Computed values

Compound; Symmetry; Case; Theory; Computed smallest direct gap [eV]
In3GaSe4; P3m1; +1% uniaxial strain along [0001], other dimensions held; PBE+D3(BJ); 0.375